Simulation summary

Calculations on LaCu2Ga2 in P4/nmm, No. 129 with r2SCAN+rVV10 yield a bulk modulus of 97 GPa.

With r2SCAN+rVV10, we obtain for w-AlN a bulk modulus of 212 GPa. As measured, it has a bulk modulus of 200 GPa.